- bixbyite In2O3 (Ia-3), N on O's site next to Ti on In's site, charge +1, spin 1/2, on the In site with 6 O at a mean 2.19 Å, about C1 symmetry: PBEsol on HSE06 geometries (remark: this charge is never the stable one) total spin-up minus spin-down population of the In atoms 0.01 electrons, total spin-up minus spin-down population of the N atoms 0.70 electrons, total spin-up minus spin-down population of the O atoms 0.31 electrons, total spin-up minus spin-down population of the Ti atoms -0.02 electrons
- amorphous oxide of In and Ga in the atomic ratio 1:5, In atom (bonded to 5 O and 1 H; to 6 O without the defect; 2.16 Å from the defect) at an O vacancy holding one H (charge +1; as H on metal; the missing O was bonded to 1 In and 2 Ga; nearest metals Ga at 1.9 Å, Ga at 2.1 Å, In at 2.2 Å, Ga at 3.6 Å and Ga at 3.6 Å): LAK on r2SCAN geometries (remark: such values missed their lab check, which had only other elements; a learned potential made the glass; the sign means little, as η is near 1) quadrupole coupling constant C_Q of ¹¹⁵In -136 MHz
- MoP (P-6m2), Rh migration by the vacancy mechanism, on P's site, paired with a vacancy of P, rich limits set by the pure elements or spontaneous vacancies, ignoring other compounds: PBEsol on r2SCAN geometries (remark: the same calculation in r2SCAN missed its lab check; an upper bound; diffusion in real samples may be far faster) diffusion activation energy at the equilibrium vacancy concentration under Mo-rich conditions 3.23 eV, diffusion activation energy at the equilibrium vacancy concentration under P-rich conditions 4.75 eV
- low quartz (silica), (Ga_Si + Ga_Si) complex, charge -1, spin 1/2, about C1 symmetry, nucleus: O with 1 Si at 1.58 Å and 1 Ga at 1.78 Å, 2.91 Å from the atom with the most spin: PBEsol on HSE06 geometries ¹⁷O isotropic hyperfine coupling constant 0.11 MHz, anisotropic ¹⁷O hyperfine coupling constant b (A∥ = a + 2b) -10.5 MHz, quadrupolar coupling constant χ of oxygen-17 -4.72 MHz, spin density integrated over the atom's Voronoi cell 0.065 electrons
- a-Zn₂SiO₄, reaction Zn-O + HCl → Zn-Cl + H-O of one molecule with one Zn-O bond, reaction at one typical 1.95 Å bond, where the attacked Zn has 4 O ligands and the departing O binds 1 Si and 2 Zn at 109° and 135° to that bond: PBE0-D3(BJ) on r2SCAN+rVV10 geometries (remark: the same calculation in r2SCAN+rVV10 missed its lab check on reaction energies; a learned potential made the glass; other bonds change too; the search is unsure in glasses with a metal; the molecule falls apart with no barrier) ΔEr with respect to the isolated gas molecule and the empty glass host (exothermic if < 0) 0.81 eV
- wurtzite AlN (P63mc), Y on Al's site, charge +1, spin 1/2, about Cs symmetry, nucleus: Al with 4 N at 1.85 to 1.91 Å, 1.91 Å from the atom with the most spin, mean of 2 alike: r2SCAN on HSE06 geometries (remark: the isotropic part lacks core polarization) a_iso(²⁷Al) -22.7 MHz, axial part b of the aluminum-27 hyperfine interaction (A∥ = A_iso + 2b) 0.48 MHz
- TiN/o-Hf₀.₅Zr₀.₅O₂/TiN stack in short circuit ((001)-oriented Pca2_1 film, N-terminated (111) electrodes), 8-cation-plane film, ordered alloy, TiN (rock salt) strained in-plane to the film, abrupt interfaces, single domain, P referenced to cubic fluorite, top interface short of 1/2 O per outermost cation, P pointing toward the top interface: PBEsol with a finer k-mesh on r2SCAN+rVV10 geometries (remark: the same calculation in HSE06 missed its lab check; an electrode reconstructed) Schottky barrier for electrons ΦBn (P away from the contact) 2.25 eV, Φn (P pointing toward the interface) 2.44 eV, EF − EV at the interface that the polarisation points away from 1.82 eV, depth of the valence-band maximum below the electrode Fermi level (P toward the interface) 1.63 eV
- Si(001) with an overlayer of Al₂O₃, O vacancy with added 2 H (charge 0; 0.2 Å into the Si from the interface; nearest its centre are Si at 1.0 Å, H at 1.4 Å and O at 1.4 Å) in a stack: PBEsol on HSE06 geometries (remark: atoms' shifts narrowly missed their lab check; one small model of the interface; includes a wider rearrangement of the stack) initial-state O 1s binding energy shift due to the defect, for a single atom 3.0 Å from the defect centre -0.16 eV, initial-state O 1s binding energy shift due to the defect, for a single atom 3.2 Å from the defect centre 0.21 eV, initial-state O 1s binding energy shift due to the defect, for a single atom 3.7 Å from the defect centre 0.68 eV, defect-induced initial-state Si 2p binding-energy shift for one atom 3.7 Å from the defect center (lower-valued of 2 site types at that distance) -0.09 eV, defect-induced Si 2p BE shift without final-state effects (one atom 3.7 Å from the defect center, higher signed value of the 2 site types there) -0.03 eV, initial-state Si 2p binding energy shift due to the defect, for a single atom 4.0 Å from the defect centre -0.14 eV
- ScAl (Pm3̄m, cubic), Ni_Al center: PBEsol on r2SCAN geometries (remark: not checked against measurements) defect formation energy of dissolved Ni, chemical potentials fixed by bulk Ni and bulk Al 0.31 eV
- wurtzite GaN (P63mc), As on N's site next to Mn on Ga's site, in its lowest form at each charge: HSE06 hybrid DFT (remark: not checked against measurements) formation energy change ΔE_form at the VBM for defect charge +1 and a -1.5% hydrostatic change in cell volume 288 meV, formation energy change ΔE_form at the VBM for defect charge +1 and a +1.5% hydrostatic change in cell volume -281 meV, change in defect formation energy at -2% biaxial strain in the (001) plane for charge state +1, with the Fermi level at the VBM 796 meV, change in defect formation energy at +2% biaxial strain in the (001) plane for charge state +1, with the Fermi level at the VBM -630 meV, strain-induced shift in formation energy for the lowest-energy defect orientation, uniaxial stress along [100], -1% strain, q = +1, EF = E_VBM 130 meV, strain-induced shift in formation energy for the lowest-energy defect orientation, uniaxial stress along [100], +1% strain, q = +1, EF = E_VBM -144 meV
- (111) CdF₂ surface, reaction Cd(TMEDA)* + 2 F* → Cd vacancy + CdF2(TMEDA)(g) (TMEDA = tetramethylethylenediamine) at a top Cd atom (originally bonded to 7 F), 1.50 nm² slab cell: r2SCAN+rVV10 (remark: not checked against measurements) ΔE_des of the etch product 4.70 eV
- a 4-atom Bi cluster on Mo(110), with half a layer of O in threefold hollows (2×1), lowest form found, unreacted with the surface: RPBE (remark: the same calculation in r2SCAN+rVV10 missed its lab check; a larger cell may hold a lower, longer shape; the flat form isn't level) binding energy per atom relative to isolated adatoms (positive = bound) -0.14 eV, dissociation energy for loss of one atom as an isolated adatom -0.40 eV, cluster binding energy per atom with respect to atoms in vacuum (> 0 if bound) 2.11 eV, E_2 + E_2 − EN (adsorbed clusters, N the total number of atoms) -0.47 eV
- H-covered Si(111), reaction Ga(CH3)3(g) + H* → Ga(CH3)2* + CH4(g) (exchange with a surface group; the two bonds swap partners) at a surface Si atom, in-plane supercell area 1.15 nm²: ωB97M-V//r2SCAN+rVV10 (remark: not checked against measurements) activation barrier relative to the adsorbed state 1.44 eV, saddle-point energy relative to the separated reactants 1.04 eV, ΔE‡_rev (adsorbed products) 2.09 eV, overall reaction barrier, maximum energy rise from any state to a subsequent state, including product desorption 1.44 eV
- the reaction Al(N(CH3)2)* → Al* + N(CH3)2* on Al-terminated D023-ZrAl3(110): RPBE//rev-vdW-DF2 (remark: this method puts whole depositions too far uphill) reaction energy relative to isolated adsorbed species, without coadsorbate interactions -0.58 eV
- acid-hydrolysis transition state for the W-O bond of WO₂(OH)-OWO₂OH (WO₃ cluster) with H₃O⁺ in water, 1 further explicit water, etchant at 1 mol/L, hydrolysis; at this point: W-O breaks: ωB97M-V/SMD//B3LYP-D4 W(central)–O(leaving) Wiberg index 0.10, central W atomic charge (IAO) 2.14 e, q_IAO(leaving O) -0.67 e
- hydroxylated α-Al2O3(0001), with 15.3 bridging OH per nm², Si atom (in C4H10O2Si; bonded to 2 O, and to 2 O of the surface) of the adsorbed product of the step O-H* + O-Si(OEt)3* → (O)2Si(OEt)2* + EtOH (earlier: Si(OEt)4 binds at O-H and loses OEt as EtOH), coverage 0.73 per nm²: r2SCAN ΔSCF on r2SCAN+rVV10 geometries (remark: its lab check passed, but had no case like this; the product may have lower forms) EB(Si 2p3/2) (adsorbate-free surface E_vac = 0, calibrated to one experimental line) 106.42 eV